Computed values

## InAl7N8 [Cm], H on N's site, an ordered alloy, on the 4b site with 3 Al + 1 In neighbours at a mean 1.92 Å
DD-RSH-CAM results
shortest H–In bond length, q = +2: 1.99 Å
H off-site displacement, q = +2: 0.10 Å
shortest H–Al bond length, q = 0: 1.66 Å
H off-site displacement, q = 0: 1.31 Å
shortest H–Al bond length, q = -1: 1.66 Å
H off-site displacement, q = -1: 1.44 Å